Formula  Case  Theory  Remark  Relative electronic energy of the quintet state (triplet = 0) [eV]  Singlet–triplet electronic energy gap (E_S − E_T) [eV]
gaseous Mo(allyl)2  name: bis(allyl)molybdenum  B2GP-PLYP-D3(BJ)//ωB97X-D3(BJ)  a ground state's spin is unsure  0.38  0.16